Q: What does r²SCAN give for TiV$_{2}$N$_{3}$ [Immm, #71]?
A: The volume is 9.2 Å³ per atom.